Simulation summary

Ca4Rh7Sb6 (space group Im-3m) by r²SCAN -> DOS(EF) (with SOC) 0.39 per eV per atom
Tl2CaHgF6 (space group P-1) by r2SCAN shifted to the HSE06 gap -> refractive index at 589 nm for light polarized at 25° to a 1.79, n (λ = 589 nm, E at 38° to b) 1.80, refractive index at 589 nm at 39° to the c axis 1.81